Calculated properties

When a V3Pd/Ge(100) Schottky junction is calculated with r2SCAN with HSE06 band edges (remark: this method failed its lab check), the electron barrier is 0.56 eV and the hole barrier is 0.10 eV.
We ran r2SCAN+rVV10 with HSE06 band edges on C(100) [Fd-3m] covered by MoP(10-10) [P-6m2] (remark: this method failed a lab check: a barrier's change between two metals on one substrate) and found that its electron barrier is 4.00 eV and its hole barrier is 1.30 eV.
When Pd2B on AlGaN2(000-1) is calculated with r2SCAN with HSE06 band edges (remark: this method failed its lab check), the electron barrier is 2.37 eV and the hole barrier is 1.81 eV.
We ran r2SCAN with HSE06 band edges on a TiSi/Ga2AsSb(110) Schottky junction (remark: this method failed a lab check: a barrier's change between two contacts on one III–V crystal; this method failed a lab check: a barrier's change between two nitrides or other such compounds on Si or Ge) and found that its electron barrier is 0.06 eV and its hole barrier is 0.35 eV.
We ran r2SCAN with HSE06 band edges on a ZrSi2/Si(100) Schottky junction, with Mg segregation (remark: this method failed its lab check) and found that its electron barrier is 0.43 eV and its hole barrier is 0.69 eV.
We ran r2SCAN+rVV10 with HSE06 band edges on Si2N2O(110) [Cmc21] covered by Ru2Si(010) [Pnma] (remark: this method failed a lab check: a barrier's change between two metals on one substrate) and found that its electron barrier is 4.03 eV and its hole barrier is 2.62 eV.
When a Hf2Si/BAs(001) Schottky junction is calculated with r2SCAN with HSE06 band edges (remark: this method failed its lab check), the electron barrier is 1.12 eV and the hole barrier is 0.64 eV.
When yttrium substitution for nickel at the NiSi(100)/Si(111) interface (1.3·10¹⁴ at./cm²) is calculated with DFT-HSE06 (remark: another sort of site lies lower; a lone dopant may differ; an idealized interface; the same calculation in r2SCAN failed its lab check), the electron barrier is 0.37 eV and the hole barrier is 0.78 eV.
We ran r2SCAN+rVV10 with HSE06 band edges on Pnma Ru2Si(001) on P21/c NdPO4(010) (remark: this method failed a lab check: a barrier's change between two metals on one substrate; 4f levels left out) and found that its electron barrier is 2.92 eV and its hole barrier is 4.59 eV.
We ran r2SCAN+rVV10 with HSE06 band edges on I4/mmm WSi2(001) on Cmcm SnSe(010) (remark: this method failed a lab check: a barrier's change between two metals on one substrate) and found that its electron barrier is -0.08 eV and its hole barrier is 0.57 eV.
When YB12 on H-terminated diamond(111) is calculated with r2SCAN with HSE06 band edges (remark: this method failed its lab check), the electron barrier is 4.70 eV and the hole barrier is 0.59 eV.
When a V2C/diamond(100) Schottky junction is calculated with r2SCAN with HSE06 band edges (remark: this method failed its lab check), the electron barrier is 3.93 eV and the hole barrier is 1.37 eV.